With r2SCAN meta-GGA, we obtain for La5Au2Si2 [Cmce] a density of states at the Fermi level of 0.86 per eV per atom.

With r2SCAN+rVV10, we obtain for Tl4MgU3Te8 [R-3m] a nearest-neighbour bond length d(Mg–Te) of 3.04 Å, a nearest-neighbour bond length d(U–Te) of 3.12 Å and a nearest-neighbour bond length d(Tl–Te) of 3.41 Å.